F3P (No. 40), at 2 GPa by rev-vdW-DF2 (remark: doubtful) -> hole mass (harmonic mean over directions) 6.156 m_e
Ca4SeSr2Te5 (No. 12), +2% uniaxial strain along [010], other dimensions held by DFT (r2SCAN) -> hole mass (harmonic mean over directions) 0.392 m_e, energy relative to the unstrained cell 2.744 meV/atom, uniaxial stress, positive in tension 1.364 GPa
Cd3S2Te3Zn2 (No. 44) by DFT (PBEsol) -> hole mass (harmonic mean over directions) 0.198 m_e
hexagonal O3W (No. 191), -1% biaxial strain in the (11-20) plane by MS-PBEl (remark: doubtful) -> hole mass (harmonic mean over directions) 1.825 m_e
Ga4Se3Te (No. 186) by r2SCAN+D4 -> hole mass (harmonic mean over directions) 0.233 m_e
Cd3Mg5Se4Te4 (No. 160) by DFT (PBEsol) -> hole mass (harmonic mean over directions) 0.331 m_e
BiCa2NaO5 (No. 71) by TASK (remark: doubtful) -> hole mass (harmonic mean over directions) 2.254 m_e
BrH4InNa2O4 (No. 129) by GAM (remark: doubtful) -> hole mass (harmonic mean over directions) 1.802 m_e
C6H6N4O2 (No. 2) by HISS (remark: doubtful) -> hole mass (harmonic mean over directions) 5.265 m_e
Mg3Cd2HgSe6 (P3m1), at 4 GPa by DFT (PBEsol) -> hole mass (harmonic mean over directions) 0.320 m_e
AcLaTl2Te3Se (C2/m) by DFT (r2SCAN) -> hole mass (harmonic mean over directions) 0.317 m_e
LiCdBr3 (C2/m) by r2SCAN+rVV10 -> hole mass (harmonic mean over directions) 1.065 m_e
C3H9ClPb (P21/m) by r2SCAN+rVV10+SOC -> hole mass (harmonic mean over directions) 2.657 m_e
post-perovskite GeMgO3, +1% biaxial strain in the (001) plane by DFT (r2SCAN) (remark: doubtful) -> hole mass (harmonic mean over directions) 1.667 m_e
C6HBr2N3O6 (No. 5) by DFT (LDA) (remark: doubtful) -> hole mass (harmonic mean over directions) 4.104 m_e
O2Ta (No. 88), +1.5% shear strain between [110] and [001] by DFT (PBEsol) -> hole mass (harmonic mean over directions) 1.629 m_e, energy relative to the unstrained cell 0.781 meV/atom, shear stress 1.400 GPa